First-principles data

PBEsol gives the (100) face of monoclinic YHOSe (P2_1/m) (10.3 Å film) an ionization energy of 5.25 eV.